First-principles data

monoclinic IGZO in P2/m, Se substituting for O, ordered-cation model, ground-state structure for each q | HSE06 hybrid DFT (remark: not checked against measurements) | formation energy change ΔE_form of the defect in charge state 0 for a -1.5% hydrostatic change in cell volume 309 meV | formation energy change ΔE_form of the defect in charge state 0 for a +1.5% hydrostatic change in cell volume -298 meV | ΔE_form (-2% biaxial strain, (001) plane, q = 0) 16 meV | ΔE_form (+2% biaxial strain, (001) plane, q = 0) -22 meV | ΔEf (q = 0) at -1% strain under uniaxial stress along [100] 6 meV | ΔEf (q = 0) at +1% strain under uniaxial stress along [100] -8 meV
alpha-quartz silica, defect pair of an O-site vacancy and B substituting for Si, overall spin moment 0 μB when the defect charge is +1, 1 μB when it is 0, metastable arrangement when it is 0 | HSE06 hybrid DFT (remark: one vibration describes it poorly; from an extrapolated curve; such values missed their lab check) | dimensionless Huang–Rhys coupling constant S for the defect relaxing in charge state 0 from its charge +1 geometry 170
Ru(0001), with a quarter layer of O in hcp hollows (2×2), reaction Ru(dmbd)(CO)3 → Ru(dmbd)(CO)2* + CO* (Ru(dmbd)(CO)3 = tricarbonyl(2,3-dimethylbutadiene)ruthenium), 1.01 nm² cell | optB88-vdW//r²SCAN+rVV10 (remark: r2SCAN+rVV10 missed its lab check on barriers) | activation energy from the adsorbed state 0.28 eV | saddle-point energy relative to the isolated reactants -2.54 eV